Relaxed structures from a DFT study of these cases:
- the reaction Ti(dmae)2* + Hdmae(g) → Ti(dmae)3* + H* (on O) (dmae = 2-dimethylaminoethoxide) at a top Ti atom (originally bonded to 5 O) on bare anatase TiO2(101)
- a top Ti atom (originally bonded to 5 O) carrying 2 dmae (the surface has 2 H on its O atoms; dmae = 2-dimethylaminoethoxide) on bare anatase TiO2(101)
- a top Ti atom (originally bonded to 5 O) carrying 3 dmae (the surface has 3 H on its O atoms; dmae = 2-dimethylaminoethoxide) on bare anatase TiO2(101)

They can include metastable forms and reference structures, such as a clean host or a free molecule. Learned potentials proposed many of the starting structures, and made any amorphous part.

A slab (C12H33N3O131Ti64), relaxed in r2SCAN+rVV10 with the first 48 atoms held:
243
Lattice="12.7285 0 0 -3.7716 12.1569 0 0 0 32.5" pbc="T T F"
O 11.499 0.903 6
O 6.255 2.423 6
O 1.01 3.942 6
O 8.494 5.462 6
O 3.249 6.982 6
O -1.995 8.501 6
O 5.488 10.021 6
O 0.244 11.54 6
O 8.688 0.63 6.66
O 3.443 2.15 6.66
O 10.927 3.67 6.66
O 5.682 5.189 6.66
O 0.438 6.709 6.66
O 7.922 8.229 6.66
O 2.677 9.748 6.66
O -2.568 11.268 6.66
Ti 2.732 0.33 6.878
Ti 10.216 1.849 6.878
Ti 4.971 3.369 6.878
Ti -0.273 4.889 6.878
Ti 7.211 6.408 6.878
Ti 1.966 7.928 6.878
Ti 9.45 9.448 6.878
Ti 4.205 10.967 6.878
Ti 12.449 0.203 7.408
O 1.151 1.494 7.402
Ti 7.205 1.722 7.408
O 8.635 3.014 7.402
Ti 1.96 3.242 7.408
O 3.39 4.533 7.402
Ti 9.444 4.762 7.408
O -1.854 6.053 7.402
Ti 4.199 6.281 7.408
O 5.63 7.573 7.402
Ti -1.045 7.801 7.408
O 0.385 9.092 7.402
Ti 6.439 9.32 7.408
O 7.869 10.612 7.402
Ti 1.194 10.84 7.408
O 2.624 12.132 7.402
O 10.98 1.286 8.378
O 5.735 2.806 8.378
O 0.491 4.326 8.378
O 7.974 5.845 8.378
O 2.73 7.365 8.378
O -2.515 8.884 8.378
O 4.969 10.404 8.378
O -0.276 11.924 8.378
O 2.301 2.994 9.445
O 4.539 6.031 9.449
O -3.712 12.108 9.442
O 7.554 1.466 9.452
O 9.789 4.509 9.454
O -0.695 7.548 9.462
O 6.779 9.069 9.455
O 1.543 10.582 9.464
Ti 11.382 0.991 10.319
Ti 6.143 2.492 10.319
Ti 0.895 4.031 10.321
Ti 8.382 5.549 10.324
Ti 3.123 7.077 10.306
Ti -2.095 8.579 10.321
Ti 5.366 10.109 10.315
Ti 0.151 11.608 10.311
O 4.7 1.222 10.377
O -0.551 2.75 10.379
O 6.94 4.26 10.383
O 1.691 5.79 10.382
O 9.177 7.305 10.381
O 3.931 8.823 10.388
O -1.308 10.337 10.38
O 6.172 11.862 10.378
O 2.37 0.595 10.91
O 9.859 2.114 10.943
O 4.615 3.629 10.924
O -0.631 5.154 10.941
O 6.853 6.673 10.921
O 9.09 9.71 10.924
O 3.85 11.229 10.943
Ti 8.436 0.819 11.006
Ti 3.179 2.331 10.979
Ti 10.669 3.864 10.994
Ti 5.433 5.366 10.976
Ti 0.181 6.896 11.027
O 1.61 8.191 10.955
Ti 7.673 8.421 10.988
Ti -2.818 11.458 10.97
Ti 2.428 9.935 11.057
O 12.238 0.361 11.838
O 6.996 1.86 11.842
O 1.748 3.406 11.84
O 3.981 6.442 11.841
O 0.98 11.004 11.849
O 9.237 4.928 11.851
O -1.262 7.946 11.853
O 6.222 9.483 11.852
O 3.502 2.09 12.938
O 5.758 5.149 12.939
O -2.494 11.211 12.928
O 8.782 0.559 12.977
O 11.01 3.623 12.966
O 0.516 6.642 12.995
O 7.986 8.169 12.963
O 2.756 9.704 13.002
Ti 4.284 6.222 13.741
Ti 12.579 0.117 13.79
Ti 7.344 1.588 13.803
Ti 2.089 3.158 13.806
O 8.144 3.371 13.842
Ti 9.572 4.669 13.82
Ti -0.892 7.703 13.819
Ti 6.529 9.254 13.779
O -0.113 9.451 13.846
Ti 1.353 10.717 13.805
O 5.918 0.318 13.889
O 0.662 1.864 13.869
O 2.889 4.911 13.873
O 10.382 6.415 13.894
O 5.115 7.949 13.887
O 7.38 10.975 13.887
O 5.806 2.734 14.339
O 11.076 1.234 14.409
Ti 4.369 1.45 14.449
O 0.571 4.265 14.432
Ti 6.633 4.459 14.427
O 8.059 5.773 14.444
O -2.441 8.828 14.401
Ti -1.623 10.585 14.434
O -0.204 11.871 14.382
Ti -0.861 2.985 14.484
O 2.809 7.295 14.472
Ti 8.871 7.545 14.466
O 5.065 10.354 14.487
Ti 1.378 6.01 14.582
Ti 5.876 12.108 14.553
Ti 3.636 9.039 14.669
O 2.98 2.524 15.338
O 5.186 5.526 15.316
O -3.026 11.626 15.322
O 8.222 1 15.358
O 10.434 4.003 15.366
O -0.03 7.105 15.382
O 7.407 8.574 15.351
O 2.104 10.099 15.398
O 4.765 1.18 16.388
O -0.464 2.707 16.441
O 6.956 4.062 16.366
O 9.265 7.297 16.425
O -1.217 10.288 16.389
O 1.706 5.66 16.503
O 3.925 8.841 16.488
O 6.334 11.926 16.496
Ti 5.392 5.414 17.179
O 3.313 11.618 17.246
O 1.847 0.97 17.324
O 6.607 6.817 17.346
Ti 7.524 8.329 17.267
Ti 2.642 9.77 17.304
O 8.582 10.148 17.327
Ti -2.67 11.37 17.331
Ti 8.548 0.616 17.385
Ti 3.319 2.242 17.382
O 9.366 2.448 17.443
Ti 10.784 3.778 17.401
O -1.18 5.551 17.397
Ti 0.337 6.799 17.408
O 4.154 3.922 17.482
O 1.172 8.542 17.513
Ti 7.802 3.522 17.795
Ti 5.525 0.556 17.858
Ti 0.327 2.155 17.934
O 3.997 6.328 17.881
Ti 10.037 6.7 17.859
Ti -0.429 9.735 17.879
O 6.247 9.44 18.046
Ti 7.193 11.249 18.028
O 9.268 4.87 18.097
Ti 2.591 5.162 18.097
O -1.191 7.921 18.147
O 1.048 10.955 18.117
O 7.057 1.797 18.178
O 1.846 3.292 18.241
O 12.369 0.34 18.265
O 4.235 1.473 18.789
O 11.746 3.107 18.816
O 1.187 6.141 18.846
O -1.726 10.677 18.77
O 5.498 11.898 18.815
O 6.617 4.653 18.865
O 8.713 7.682 18.874
H 7.107 5.439 19.146
O 3.5 9.673 19.119
H 5.369 6.505 19.553
H 8.719 8.154 19.784
Ti 5.373 9.83 19.807
H 2.904 9.94 19.89
O 7.315 10.461 19.937
H 5.069 4.246 20.251
H 3.032 7.277 20.298
H 6.428 0.21 20.385
N 3.179 5.189 20.444
H 0.438 11.437 20.373
C 5.122 6.847 20.55
H 3.718 3.167 20.573
O 5.394 8.221 20.637
H 1.489 3.992 20.818
C 4.147 4.14 20.815
C 3.647 6.552 20.839
H 8.984 11.276 20.779
H -1.773 8.091 20.868
H -2.143 9.81 20.853
H 0.241 9.771 20.948
H 1.227 5.725 21.029
C 8.019 10.854 21.085
C 1.934 4.916 21.187
C 0.672 10.748 21.181
H 5.759 6.321 21.271
N 2.117 10.604 21.342
O 4.871 10.79 21.257
N 8.979 8.569 21.376
C -2.322 8.88 21.387
C 2.746 11.928 21.385
H 8.461 0.67 21.453
H 9.283 6.504 21.554
H 7.471 11.628 21.639
C 4.219 11.893 21.788
H 4.36 4.178 21.893
H 3.468 6.685 21.916
H 7.669 7.074 22.019
C 8.196 9.649 21.993
H 5.983 0.447 22.075
C 8.733 7.302 22.058
H 0.201 11.117 22.106
H 7.204 9.252 22.219
H 2.155 4.814 22.257
H 1.841 8.857 22.44
H -1.939 8.96 22.417
C 2.39 9.796 22.53
H 3.452 9.572 22.6
H 8.661 9.962 22.943
H 4.305 11.849 22.882
H 9.054 7.333 23.11
H 2.054 10.301 23.45

A slab (C12H33N3O131Ti64), relaxed in r2SCAN+rVV10 with the first 48 atoms held:
243
Lattice="12.7285 0 0 -3.7716 12.1569 0 0 0 32.5" pbc="T T F"
O 11.499 0.903 6
O 6.255 2.423 6
O 1.01 3.942 6
O 8.494 5.462 6
O 3.249 6.982 6
O -1.995 8.501 6
O 5.488 10.021 6
O 0.244 11.54 6
O 8.688 0.63 6.66
O 3.443 2.15 6.66
O 10.927 3.67 6.66
O 5.682 5.189 6.66
O 0.438 6.709 6.66
O 7.922 8.229 6.66
O 2.677 9.748 6.66
O -2.568 11.268 6.66
Ti 2.732 0.33 6.878
Ti 10.216 1.849 6.878
Ti 4.971 3.369 6.878
Ti -0.273 4.889 6.878
Ti 7.211 6.408 6.878
Ti 1.966 7.928 6.878
Ti 9.45 9.448 6.878
Ti 4.205 10.967 6.878
Ti 12.449 0.203 7.408
O 1.151 1.494 7.402
Ti 7.205 1.722 7.408
O 8.635 3.014 7.402
Ti 1.96 3.242 7.408
O 3.39 4.533 7.402
Ti 9.444 4.762 7.408
O -1.854 6.053 7.402
Ti 4.199 6.281 7.408
O 5.63 7.573 7.402
Ti -1.045 7.801 7.408
O 0.385 9.092 7.402
Ti 6.439 9.32 7.408
O 7.869 10.612 7.402
Ti 1.194 10.84 7.408
O 2.624 12.132 7.402
O 10.98 1.286 8.378
O 5.735 2.806 8.378
O 0.491 4.326 8.378
O 7.974 5.845 8.378
O 2.73 7.365 8.378
O -2.515 8.884 8.378
O 4.969 10.404 8.378
O -0.276 11.924 8.378
O 2.301 2.993 9.445
O 4.538 6.031 9.449
O -3.712 12.108 9.442
O 7.555 1.466 9.453
O 9.789 4.509 9.454
O -0.695 7.548 9.461
O 6.778 9.069 9.455
O 1.543 10.582 9.464
Ti 11.382 0.992 10.319
Ti 6.142 2.493 10.319
Ti 0.895 4.031 10.32
Ti 8.381 5.549 10.324
Ti 3.123 7.076 10.306
Ti -2.096 8.578 10.32
Ti 5.367 10.109 10.315
Ti 0.15 11.607 10.31
O 4.7 1.222 10.377
O -0.551 2.75 10.379
O 6.94 4.26 10.383
O 1.691 5.79 10.382
O 9.176 7.305 10.381
O 3.931 8.824 10.387
O -1.308 10.337 10.38
O 6.171 11.862 10.378
O 2.37 0.594 10.91
O 9.859 2.115 10.944
O 4.614 3.629 10.924
O -0.631 5.155 10.94
O 6.852 6.672 10.921
O 9.09 9.71 10.923
O 3.85 11.229 10.943
Ti 8.436 0.819 11.007
Ti 3.18 2.33 10.98
Ti 10.669 3.865 10.995
Ti 5.433 5.366 10.977
Ti 0.181 6.896 11.026
O 1.61 8.191 10.955
Ti 7.672 8.42 10.989
Ti -2.819 11.458 10.97
Ti 2.429 9.935 11.056
O 12.238 0.361 11.838
O 6.994 1.859 11.843
O 1.749 3.407 11.839
O 3.982 6.445 11.842
O 0.981 11.004 11.849
O 9.235 4.927 11.85
O -1.262 7.945 11.852
O 6.221 9.483 11.853
O 3.503 2.09 12.938
O 5.757 5.148 12.94
O -2.496 11.211 12.928
O 8.78 0.558 12.979
O 11.01 3.625 12.966
O 0.517 6.644 12.994
O 7.984 8.169 12.961
O 2.758 9.704 13.004
Ti 4.285 6.223 13.743
Ti 12.578 0.119 13.79
Ti 7.341 1.589 13.802
Ti 2.088 3.16 13.802
O 8.141 3.371 13.841
Ti 9.57 4.669 13.82
Ti -0.894 7.703 13.818
Ti 6.529 9.254 13.782
O -0.116 9.452 13.843
Ti 1.349 10.718 13.799
O 5.917 0.317 13.892
O 0.661 1.866 13.868
O 2.888 4.914 13.871
O 10.381 6.414 13.89
O 5.113 7.952 13.892
O 7.379 10.977 13.888
O 5.805 2.733 14.343
O 11.075 1.236 14.405
O 0.571 4.267 14.433
Ti 6.632 4.459 14.43
O 8.058 5.772 14.444
O -2.442 8.828 14.4
Ti -1.625 10.585 14.434
O -0.207 11.871 14.379
Ti 4.367 1.45 14.453
Ti -0.862 2.987 14.485
O 2.81 7.298 14.477
Ti 8.87 7.544 14.466
O 5.064 10.355 14.493
Ti 1.377 6.013 14.58
Ti 5.877 12.109 14.554
Ti 3.635 9.041 14.675
O 2.979 2.527 15.335
O 5.188 5.53 15.315
O 7.411 8.574 15.349
O -3.028 11.628 15.322
O 8.222 1.003 15.359
O 10.43 4.002 15.366
O -0.033 7.105 15.381
O 2.094 10.096 15.396
O 4.753 1.171 16.394
O -0.471 2.705 16.44
O 6.954 4.059 16.369
O 9.274 7.291 16.42
O -1.219 10.292 16.389
O 1.707 5.666 16.5
O 3.915 8.852 16.502
O 6.332 11.937 16.497
Ti 5.399 5.422 17.18
O 3.284 11.634 17.216
O 1.844 0.974 17.323
O 6.617 6.811 17.343
Ti 7.529 8.333 17.27
Ti 2.622 9.784 17.294
O 8.586 10.148 17.323
Ti -2.67 11.378 17.332
Ti 8.528 0.611 17.377
Ti 3.312 2.256 17.375
O 9.359 2.442 17.45
Ti 10.777 3.774 17.402
O -1.179 5.547 17.397
Ti 0.334 6.799 17.408
O 4.149 3.932 17.472
O 1.162 8.547 17.507
Ti 7.797 3.517 17.799
Ti 5.507 0.561 17.874
Ti 0.322 2.156 17.933
O 4.003 6.334 17.888
Ti 10.038 6.695 17.856
Ti -0.438 9.733 17.879
O 6.267 9.432 18.041
Ti 7.193 11.238 18.017
O 9.265 4.868 18.096
Ti 2.595 5.166 18.09
O 1.029 10.959 18.144
O 7.048 1.794 18.179
O 1.838 3.3 18.233
O -1.192 7.919 18.152
O 12.365 0.339 18.26
O 4.225 1.505 18.787
O 11.742 3.107 18.815
O 1.192 6.149 18.844
O -1.732 10.677 18.773
O 5.459 11.846 18.796
O 6.617 4.657 18.867
O 8.719 7.688 18.872
H 7.116 5.44 19.142
O 3.451 9.765 19.133
H 5.392 6.513 19.575
H 8.758 8.186 19.766
Ti 5.336 9.911 19.811
H 2.877 10.198 19.823
O 7.289 10.499 19.946
H 3.015 7.262 20.241
H 5.093 4.275 20.262
N 3.185 5.184 20.434
C 5.101 6.887 20.549
H 0.135 11.356 20.459
H 3.757 3.175 20.576
O 5.322 8.272 20.575
H 0.804 9.022 20.743
H 1.512 3.967 20.817
C 4.168 4.155 20.818
C 3.628 6.56 20.809
H 8.97 11.312 20.766
H -1.709 8.176 20.89
H -2.093 9.892 20.92
H 4.965 0.479 21.041
H 1.223 5.699 21.011
C 8.012 10.885 21.085
C 1.942 4.902 21.177
H 5.735 6.415 21.311
O 4.868 10.804 21.332
C 0.807 11.642 21.266
N 9.026 8.616 21.362
C -2.279 8.943 21.418
N 1.91 10.688 21.379
H 9.372 6.556 21.529
C 1.368 9.355 21.619
H 7.466 11.651 21.653
H 2.172 8.643 21.784
H 4.37 4.202 21.898
H 3.425 6.708 21.881
H 7.728 7.08 21.937
C 8.784 7.335 22.019
C 8.211 9.674 21.979
H 2.163 4.813 22.249
H 7.226 9.252 22.192
H 0.232 11.694 22.206
H 6.728 0.025 22.369
H -1.926 8.994 22.46
H 0.697 9.342 22.494
H 4.063 9.338 22.526
C 4.151 10.434 22.471
C 2.791 11.107 22.476
H 8.66 9.986 22.938
H 9.063 7.361 23.084
H 4.692 10.765 23.368
H 2.3 10.939 23.452

A slab (C12H33N3O131Ti64), relaxed in r2SCAN+rVV10 with the first 48 atoms held:
243
Lattice="12.7285 0 0 -3.7716 12.1569 0 0 0 32.5" pbc="T T F"
O 11.499 0.903 6
O 6.255 2.423 6
O 1.01 3.942 6
O 8.494 5.462 6
O 3.249 6.982 6
O -1.995 8.501 6
O 5.488 10.021 6
O 0.244 11.54 6
O 8.688 0.63 6.66
O 3.443 2.15 6.66
O 10.927 3.67 6.66
O 5.682 5.189 6.66
O 0.438 6.709 6.66
O 7.922 8.229 6.66
O 2.677 9.748 6.66
O -2.568 11.268 6.66
Ti 2.732 0.33 6.878
Ti 10.216 1.849 6.878
Ti 4.971 3.369 6.878
Ti -0.273 4.889 6.878
Ti 7.211 6.408 6.878
Ti 1.966 7.928 6.878
Ti 9.45 9.448 6.878
Ti 4.205 10.967 6.878
Ti 12.449 0.203 7.408
O 1.151 1.494 7.402
Ti 7.205 1.722 7.408
O 8.635 3.014 7.402
Ti 1.96 3.242 7.408
O 3.39 4.533 7.402
Ti 9.444 4.762 7.408
O -1.854 6.053 7.402
Ti 4.199 6.281 7.408
O 5.63 7.573 7.402
Ti -1.045 7.801 7.408
O 0.385 9.092 7.402
Ti 6.439 9.32 7.408
O 7.869 10.612 7.402
Ti 1.194 10.84 7.408
O 2.624 12.132 7.402
O 10.98 1.286 8.378
O 5.735 2.806 8.378
O 0.491 4.326 8.378
O 7.974 5.845 8.378
O 2.73 7.365 8.378
O -2.515 8.884 8.378
O 4.969 10.404 8.378
O -0.276 11.924 8.378
O 7.553 1.469 9.447
O 4.538 6.032 9.45
O -3.713 12.109 9.444
O 2.3 2.994 9.45
O 9.793 4.508 9.461
O -0.694 7.547 9.463
O 6.778 9.068 9.452
O 1.541 10.582 9.462
Ti 11.383 0.996 10.317
Ti 6.137 2.496 10.313
Ti 0.896 4.032 10.324
Ti 8.39 5.542 10.322
Ti 3.123 7.076 10.306
Ti -2.096 8.577 10.322
Ti 5.365 10.108 10.311
Ti 0.149 11.611 10.31
O 4.695 1.225 10.377
O -0.549 2.75 10.38
O 6.941 4.26 10.385
O 1.69 5.791 10.381
O 9.179 7.301 10.381
O 3.93 8.824 10.386
O -1.309 10.338 10.381
O 6.172 11.863 10.375
O 2.368 0.596 10.915
O 9.86 2.116 10.942
O 4.613 3.631 10.924
O -0.63 5.154 10.949
O 6.854 6.671 10.92
O 9.09 9.708 10.92
O 3.849 11.229 10.937
Ti 8.438 0.817 10.997
Ti 3.177 2.334 10.988
Ti 10.676 3.861 11.016
Ti 5.435 5.369 10.978
Ti 0.18 6.897 11.029
O 1.608 8.191 10.958
Ti 7.672 8.416 10.985
Ti -2.818 11.456 10.971
Ti 2.426 9.935 11.055
O 12.239 0.37 11.84
O 6.988 1.86 11.835
O 1.742 3.41 11.847
O 3.978 6.443 11.843
O 6.221 9.48 11.846
O 0.979 11.007 11.846
O 9.244 4.925 11.856
O -1.262 7.942 11.856
O 3.496 2.101 12.948
O 5.752 5.151 12.939
O -2.504 11.21 12.926
O 8.778 0.57 12.957
O 11.025 3.617 12.994
O 0.517 6.637 13.006
O 7.984 8.172 12.959
O 2.752 9.707 12.998
Ti 4.281 6.224 13.743
Ti 12.573 0.132 13.78
Ti 7.326 1.602 13.782
Ti 2.08 3.166 13.816
O 8.14 3.377 13.833
Ti 9.587 4.655 13.816
Ti -0.893 7.7 13.826
Ti 6.522 9.252 13.771
O -0.121 9.452 13.833
Ti 1.347 10.72 13.801
O 5.91 0.321 13.893
O 0.657 1.871 13.883
O 2.882 4.917 13.881
O 10.383 6.412 13.897
O 5.109 7.951 13.884
O 7.377 10.981 13.875
O 5.801 2.738 14.341
O 11.078 1.237 14.429
Ti 6.637 4.47 14.426
O 8.057 5.775 14.434
O -2.443 8.826 14.401
O 5.052 10.358 14.45
Ti -1.622 10.58 14.426
O -0.211 11.874 14.366
Ti 4.362 1.452 14.456
O 0.571 4.268 14.477
O 2.809 7.3 14.486
Ti 8.867 7.537 14.461
Ti 5.872 12.105 14.52
Ti -0.855 2.982 14.563
Ti 1.374 6.019 14.596
Ti 3.629 9.046 14.668
O 8.213 1.018 15.329
O 2.962 2.527 15.35
O 5.19 5.541 15.317
O 7.394 8.575 15.347
O -3.022 11.636 15.319
O 10.427 4.003 15.378
O -0.026 7.114 15.394
O 2.08 10.081 15.39
O 4.722 1.179 16.391
O 6.955 4.069 16.36
O 9.26 7.285 16.41
O -1.211 10.303 16.376
O 6.275 11.896 16.443
O -0.465 2.71 16.536
O 1.721 5.686 16.531
O 3.937 8.887 16.49
Ti 5.386 5.422 17.183
O 3.258 11.642 17.192
Ti 8.496 0.642 17.316
Ti 7.529 8.326 17.258
Ti 2.632 9.791 17.304
O 8.582 10.115 17.317
Ti -2.697 11.392 17.287
O 1.841 0.98 17.419
Ti 3.288 2.268 17.389
O 9.351 2.459 17.436
Ti 10.794 3.758 17.403
O -1.166 5.547 17.382
Ti 0.35 6.811 17.434
O 6.645 6.805 17.362
O 4.139 3.951 17.481
O 1.17 8.553 17.534
Ti 7.794 3.538 17.792
Ti 10.06 6.662 17.824
Ti 5.495 0.57 17.859
O 4.011 6.359 17.873
Ti -0.454 9.745 17.881
Ti 7.148 11.209 17.948
O 12.302 0.327 18.094
O 7.038 1.811 18.149
Ti 0.303 2.138 18.131
O 9.254 4.897 18.092
Ti 2.604 5.189 18.118
O -1.2 7.918 18.141
O 6.301 9.434 18.139
O 1.014 10.974 18.134
O 1.838 3.322 18.29
O 5.417 11.897 18.733
O 4.246 1.534 18.793
O -1.781 10.649 18.752
O 11.671 3.146 18.874
O 6.599 4.659 18.857
O 1.191 6.142 18.879
O 8.747 7.732 18.887
O 3.489 9.73 19.112
H 7.071 5.446 19.164
H 5.494 6.89 19.423
H 9.066 8.515 19.356
H 2.865 9.9 19.885
Ti 5.337 10.066 19.853
O 7.249 10.812 19.989
H 2.433 0.634 20.191
H 10.793 0.682 20.313
H 3.181 7.46 20.265
H -3.197 11.475 20.303
H 5.261 4.478 20.373
H 0.245 11.055 20.373
H 6.035 0.112 20.484
H 2.373 2.361 20.503
N 3.36 5.391 20.519
C 5.281 7.107 20.466
N 0.514 1.392 20.556
O 5.474 8.476 20.699
C 1.961 1.403 20.799
H 3.953 3.391 20.782
C 3.831 6.771 20.809
C 7.499 11.968 20.78
C 0.044 0.037 20.925
H 0.22 9.359 20.908
C 4.349 4.39 20.952
H 0.09 3.381 21.109
H 1.727 4.225 21.095
H 1.415 5.96 21.09
H 5.975 6.548 21.105
C 0.53 10.375 21.171
O 4.69 11.005 21.249
C 2.15 5.195 21.328
H 11.502 2.268 21.355
C -0.146 2.372 21.428
N 1.978 10.411 21.361
C 2.424 11.804 21.462
H 7.985 0.809 21.622
H 7.028 11.824 21.756
H 2.182 1.219 21.862
H 3.704 6.959 21.886
C 3.887 11.947 21.87
H 4.57 4.507 22.024
H -3.421 12.011 21.967
H -0.005 10.669 22.088
H 5.579 0.213 22.183
H 2.397 5.229 22.398
H 1.904 8.623 22.427
H 0.166 2.224 22.473
C 2.338 9.617 22.535
H 3.42 9.516 22.606
H 3.984 11.826 22.958
H 1.944 10.064 23.462

A slab (C12H33N3O131Ti64), relaxed in r2SCAN+rVV10 with the first 48 atoms held:
243
Lattice="12.7285 0 0 -3.7716 12.1569 0 0 0 32.5" pbc="T T F"
O 11.499 0.903 6
O 6.255 2.423 6
O 1.01 3.942 6
O 8.494 5.462 6
O 3.249 6.982 6
O -1.995 8.501 6
O 5.488 10.021 6
O 0.244 11.54 6
O 8.688 0.63 6.66
O 3.443 2.15 6.66
O 10.927 3.67 6.66
O 5.682 5.189 6.66
O 0.438 6.709 6.66
O 7.922 8.229 6.66
O 2.677 9.748 6.66
O -2.568 11.268 6.66
Ti 2.732 0.33 6.878
Ti 10.216 1.849 6.878
Ti 4.971 3.369 6.878
Ti -0.273 4.889 6.878
Ti 7.211 6.408 6.878
Ti 1.966 7.928 6.878
Ti 9.45 9.448 6.878
Ti 4.205 10.967 6.878
Ti 12.449 0.203 7.408
O 1.151 1.494 7.402
Ti 7.205 1.722 7.408
O 8.635 3.014 7.402
Ti 1.96 3.242 7.408
O 3.39 4.533 7.402
Ti 9.444 4.762 7.408
O -1.854 6.053 7.402
Ti 4.199 6.281 7.408
O 5.63 7.573 7.402
Ti -1.045 7.801 7.408
O 0.385 9.092 7.402
Ti 6.439 9.32 7.408
O 7.869 10.612 7.402
Ti 1.194 10.84 7.408
O 2.624 12.132 7.402
O 10.98 1.286 8.378
O 5.735 2.806 8.378
O 0.491 4.326 8.378
O 7.974 5.845 8.378
O 2.73 7.365 8.378
O -2.515 8.884 8.378
O 4.969 10.404 8.378
O -0.276 11.924 8.378
O 9.782 4.513 9.441
O -0.707 7.554 9.442
O 7.543 1.466 9.454
O 2.311 2.985 9.461
O 4.541 6.023 9.465
O 6.781 9.07 9.452
O 1.542 10.586 9.464
O -3.7 12.111 9.459
Ti 11.394 0.986 10.316
Ti 6.139 2.503 10.308
Ti 0.916 4.012 10.315
Ti 8.369 5.554 10.316
Ti 3.148 7.051 10.309
Ti -2.119 8.598 10.316
Ti 5.364 10.107 10.323
Ti 0.14 11.625 10.305
O 4.703 1.221 10.388
O -0.544 2.745 10.377
O 6.933 4.265 10.388
O 1.694 5.783 10.38
O 9.165 7.314 10.372
O 3.929 8.821 10.381
O -1.31 10.35 10.384
O 6.174 11.859 10.381
O 2.381 0.593 10.947
O 9.854 2.113 10.909
O 4.614 3.628 10.946
O -0.633 5.153 10.926
O 6.849 6.673 10.94
O 1.605 8.195 10.924
O 9.09 9.718 10.939
O 3.848 11.224 10.939
Ti 8.448 0.814 11.001
Ti 3.193 2.334 11.045
Ti 10.674 3.864 10.971
Ti 5.434 5.365 11.045
Ti 0.178 6.896 10.97
Ti 7.659 8.423 10.986
Ti 2.429 9.914 11.024
Ti -2.816 11.464 11.017
O 6.99 1.879 11.846
O 1.75 3.392 11.846
O 9.229 4.931 11.831
O -1.269 7.965 11.832
O 6.207 9.47 11.85
O 12.234 0.363 11.851
O 3.983 6.458 11.856
O 0.99 11.001 11.853
O 10.962 3.593 12.925
O 0.513 6.695 12.926
O 8.767 0.567 12.955
O 3.521 2.099 13.007
O 5.744 5.136 12.985
O 7.986 8.187 12.954
O 2.757 9.684 13.014
O -2.488 11.219 12.982
Ti 12.569 0.114 13.803
Ti 7.3 1.645 13.761
Ti 2.11 3.125 13.81
Ti 9.547 4.687 13.783
Ti 4.325 6.187 13.785
Ti -0.943 7.744 13.783
Ti 6.529 9.248 13.81
Ti 1.306 10.772 13.755
O 5.884 0.35 13.902
O 0.655 1.852 13.876
O 8.119 3.392 13.879
O 2.885 4.912 13.858
O 10.362 6.441 13.854
O 5.104 7.953 13.912
O -0.131 9.487 13.861
O 7.355 10.981 13.86
O 0.537 4.282 14.296
O 11.059 1.227 14.448
Ti -0.87 3.004 14.434
O 8.05 5.802 14.413
Ti 1.356 6.014 14.419
O -2.442 8.836 14.443
O 5.815 2.746 14.486
O 2.803 7.308 14.508
Ti 8.84 7.556 14.455
O 5.039 10.342 14.477
Ti -1.624 10.595 14.544
O -0.204 11.875 14.461
Ti 5.862 12.1 14.515
Ti 6.642 4.485 14.606
Ti 3.611 9.034 14.611
Ti 4.386 1.457 14.654
O 8.2 1.001 15.299
O 10.443 4.054 15.309
O 5.166 5.583 15.35
O -0.054 7.104 15.313
O 7.417 8.599 15.347
O 2.918 2.541 15.394
O 2.13 10.114 15.363
O -3.092 11.614 15.36
O 1.589 5.615 16.341
O -0.454 2.799 16.373
O 9.174 7.296 16.432
O 4.683 1.177 16.53
O 6.969 4.35 16.481
O -1.293 10.319 16.495
O 6.18 11.81 16.486
O 3.935 8.905 16.644
Ti 8.432 0.858 17.23
Ti 2.429 9.982 17.232
O 9.308 2.583 17.316
Ti 10.738 3.816 17.331
Ti 5.486 5.289 17.269
O -1.19 5.579 17.323
Ti 0.24 6.871 17.295
Ti 7.775 8.37 17.349
Ti -2.772 11.37 17.339
O 1.832 0.947 17.446
Ti 3.323 2.184 17.411
O 4.096 3.996 17.444
O 1.006 8.616 17.372
O 8.386 10.146 17.427
O 3.253 11.667 17.352
O 6.204 7.262 17.46
O 6.957 1.97 17.827
Ti 2.414 5.109 17.807
O 3.859 6.401 17.838
Ti 0.27 2.196 17.864
Ti 9.992 6.71 17.911
O 12.222 0.413 18.019
O -1.229 7.906 18.148
Ti -0.497 9.759 18.092
Ti 6.935 11.465 18.12
O 1.787 3.338 18.182
O 9.315 4.93 18.191
O 0.981 10.992 18.177
Ti 5.598 0.642 18.297
Ti 7.817 3.666 18.252
Ti 4.64 8.019 18.252
O 1.223 6.141 18.728
O 9.259 0.212 18.779
O 11.692 3.1 18.756
O 6.4 4.814 18.814
O 8.712 7.684 18.798
O 6.338 9.499 18.786
O -1.955 10.66 18.824
O 4.177 1.615 18.934
O 3.179 9.244 18.961
H 7.401 0.153 19.824
O 6.491 0.465 19.965
O 8.076 3.067 19.982
O 4.805 7.356 20.012
H 7.689 2.188 20.129
H 3.793 4.707 20.093
H 1.364 7.793 20.079
H 8.747 9.893 20.055
H 5.986 4.701 20.188
C 6.7 9.262 20.17
H 6.988 8.218 20.282
C 2.67 9.499 20.264
H -3.14 12.028 20.254
N 0.08 9.407 20.366
H 2.536 10.574 20.388
N 7.548 11.546 20.464
H 12.28 1.244 20.637
H -0.834 7.517 20.555
C 1.389 8.744 20.613
C 7.848 10.119 20.632
H -1.938 8.9 20.69
H 0.721 11.407 20.668
C 12.494 0.192 20.829
H 4.932 2.667 20.82
H 2.949 6.865 20.763
H 5.813 9.434 20.783
C 4.018 6.706 20.946
C 4.153 5.191 21.004
C -0.95 8.524 20.95
H 3.438 9.18 20.975
H -0.993 11.103 20.961
H 10.023 0.882 21.146
C 0.009 10.697 21.078
H 5.522 11.442 21.072
N 5.531 4.653 21.192
C 6.433 11.979 21.318
C 5.448 3.229 21.599
H 6.455 2.842 21.713
H 6.478 6.448 21.714
H 1.433 8.527 21.694
H 8.051 9.881 21.692
H 3.532 4.838 21.832
H -0.015 0.069 21.9
H 4.226 7.113 21.95
H -0.841 8.495 22.043
H 7.364 4.962 22.12
C 6.385 5.437 22.103
H 0.223 10.544 22.145
H 6.683 11.81 22.376
H 4.902 3.165 22.542
H 5.952 5.45 23.105
